Q: What does RPBE//rev-vdW-DF2 give for decomposition of adsorbed CHCNC to adsorbed CHC and adsorbed CN on the Ru(10-15) surface?
A: The activation barrier from the adsorbed reactant is 0.43 eV.

Q: What does rev-vdW-DF2 give for ring opening of adsorbed cyclo[CH(O)CHCHCHCH] to CHCHCHCH(CH)O* on Mo(111) (remark: this method missed its lab check)?
A: The activation barrier from the adsorbed reactant is 0.95 eV.